Task: estimate the r²SCAN result for Zn2SnO4 (P4122) with H on 3.12% of the O sites (1.5×10²¹ cm⁻³) (periodic array of neutral dopants, site beside 3 Zn and 1 Sn, at the undoped r2SCAN lattice, site symmetry 1, no spin-orbit coupling) (remark: the same calculation in HSE06 missed its lab check).
Answer: computed energy gap change of the dopant-free host with an equal number of excess electrons in a homogeneous neutralizing background -0.021 eV, blue shift of the absorption edge of the undoped host at the same electron concentration in jellium 1.362 eV, optical mass m$_{opt}$ with the donors replaced by host atoms and jellium at the same free-electron count 0.469 mₑ and unscreened ħω_p (undoped host, same electron count, jellium background) 2.13 eV

Task: estimate the HSE06 on r2SCAN geometries result for Fd-3m diamond containing 1.4×10²¹ cm⁻³ of substitutional Sb (0.781% of all C sites) (periodic dopants in the neutral charge state, lattice vectors of the r2SCAN-relaxed undoped host, spin-orbit effects omitted) (remark: this method missed its lab check).
Answer: computed energy gap change of the dopant-free host with an equal number of excess electrons in a homogeneous neutralizing background -0.038 eV, optical mass m$_{opt}$ with the donors replaced by host atoms and jellium at the same free-electron count 0.399 mₑ and unscreened ħω_p (undoped host, same electron count, jellium background) 2.19 eV

Task: estimate the TASK on r2SCAN geometries result for Zn2SnO4 (P4122) with Ce on 12.5% of the Zn sites (3.1×10²¹ cm⁻³) (periodic array of neutral dopants, site beside 4 O, at the undoped r2SCAN lattice, no spin-orbit coupling) (remark: the same calculation in HSE06 missed its lab check).
Answer: computed energy gap change of the dopant-free host with an equal number of excess electrons in a homogeneous neutralizing background -0.104 eV, blue shift of the absorption edge of the undoped host at the same electron concentration in jellium 1.738 eV, optical mass m$_{opt}$ with the donors replaced by host atoms and jellium at the same free-electron count 0.605 mₑ and unscreened ħω_p (undoped host, same electron count, jellium background) 2.65 eV

Task: estimate the TASK on r2SCAN geometries result for bulk ZnO (P63mc) in which germanium occupies 2.78% of the zinc positions (impurity density 1.2×10²¹ cm⁻³) (neutral dopants in a periodic supercell, lattice constants fixed at the undoped r2SCAN values, 3m site symmetry, without SOC) (remark: the same calculation in HSE06 missed its lab check; another form is close in energy, and other methods may prefer it).
Answer: computed energy gap change of the dopant-free host with an equal number of excess electrons in a homogeneous neutralizing background -0.130 eV, blue shift of the absorption edge of the undoped host at the same electron concentration in jellium 1.732 eV, optical mass m$_{opt}$ with the donors replaced by host atoms and jellium at the same free-electron count 0.540 mₑ and unscreened ħω_p (undoped host, same electron count, jellium background) 2.45 eV

Task: estimate the HSE06 on r2SCAN+rVV10 geometries result for 2H-WSe$_{2}$:Br (P63/mmc, 6.25% Se-site substitution, [Br] = 2.0×10²¹ cm⁻³) (layered crystal in bulk form, neutral dopant superlattice, r2SCAN+rVV10 cell parameters of the undoped host, SOC excluded) (remark: this method missed its lab check).
Answer: computed energy gap change of the dopant-free host with an equal number of excess electrons in a homogeneous neutralizing background -0.047 eV

Task: estimate the LAK on r2SCAN geometries result for MgZnO2 (Pmc21) with Si on 3.12% of the Zn sites (6.6×10²⁰ cm⁻³) (ordered alloy, periodic array of neutral dopants, at the undoped r2SCAN lattice, no spin-orbit coupling) (remark: the same calculation in HSE06 missed its lab check).
Answer: computed energy gap change of the dopant-free host with an equal number of excess electrons in a homogeneous neutralizing background -0.011 eV, blue shift of the absorption edge of the undoped host at the same electron concentration in jellium 1.085 eV, optical mass m$_{opt}$ with the donors replaced by host atoms and jellium at the same free-electron count 0.504 mₑ and unscreened ħω_p (undoped host, same electron count, jellium background) 1.90 eV

Task: estimate the r²SCAN result for ZnSe (F-43m) with a substitutional chlorine concentration of 1.4×10²¹ cm⁻³ (6.25% of the selenium sublattice) (periodic dopants in the neutral charge state, lattice vectors of the r2SCAN-relaxed undoped host, spin-orbit effects omitted) (remark: the same calculation in HSE06 missed its lab check).
Answer: computed energy gap change of the dopant-free host with an equal number of excess electrons in a homogeneous neutralizing background -0.029 eV

Task: estimate the LAK on r2SCAN geometries result for V-doped ZnO (P63mc, 1.39% of Zn sites substituted, 5.9×10²⁰ cm⁻³) (periodic dopants in the neutral charge state, lattice vectors of the r2SCAN-relaxed undoped host, spin-orbit effects omitted) (remark: the same calculation in HSE06 missed its lab check).
Answer: computed energy gap change of the dopant-free host with an equal number of excess electrons in a homogeneous neutralizing background -0.004 eV, blue shift of the absorption edge of the undoped host at the same electron concentration in jellium 0.920 eV, optical mass m$_{opt}$ with the donors replaced by host atoms and jellium at the same free-electron count 0.398 mₑ and unscreened ħω_p (undoped host, same electron count, jellium background) 1.43 eV

Q: What does r2SCAN on r2SCAN+rVV10 geometries give for 2H-WSe$_{2}$:Sb (P63/mmc, 6.25% Se-site substitution, [Sb] = 2.0×10²¹ cm⁻³) (layered crystal in bulk form, neutral dopant superlattice, r2SCAN+rVV10 cell parameters of the undoped host, SOC excluded) (remark: the same calculation in HSE06 missed its lab check)?
A: The computed band gap change of the undoped host at the same hole concentration in a jellium background is 0.015 eV.

Task: estimate the LAK on r2SCAN geometries result for cubic ZnS (F-43m) with Br on 3.12% of the S sites (8.0×10²⁰ cm⁻³) (periodic array of neutral dopants, at the undoped r2SCAN lattice, no spin-orbit coupling) (remark: the same calculation in HSE06 missed its lab check).
Answer: computed energy gap change of the dopant-free host with an equal number of excess electrons in a homogeneous neutralizing background -0.001 eV

Task: estimate the HSE06 on r2SCAN geometries result for cubic BN (F-43m) with S on 6.25% of the N sites (5.3×10²¹ cm⁻³) (periodic array of neutral dopants, at the undoped r2SCAN lattice, no spin-orbit coupling) (remark: this method missed its lab check).
Answer: computed energy gap change of the dopant-free host with an equal number of excess electrons in a homogeneous neutralizing background -0.188 eV, optical mass m$_{opt}$ with the donors replaced by host atoms and jellium at the same free-electron count 0.452 mₑ and unscreened ħω_p (undoped host, same electron count, jellium background) 4.03 eV

Q: What does LAK on r2SCAN geometries give for GaSb (F-43m) with a substitutional carbon concentration of 1.1×10²¹ cm⁻³ (6.25% of the antimony sublattice) (periodically repeated neutral impurity, at the pure host's r2SCAN+rVV10 lattice constants, SOC not included) (remark: the same calculation in HSE06 missed its lab check)?
A: The computed band gap change of the undoped host at the same hole concentration in a jellium background is -0.010 eV, the optical bandgap increase of the undoped host with as many holes in a homogeneous neutralizing background is 0.694 eV, the optical mass of the pristine host at the same hole density with compensating jellium is 0.356 mₑ and the bare plasma energy of the undoped host with the same number of holes in jellium is 2.06 eV.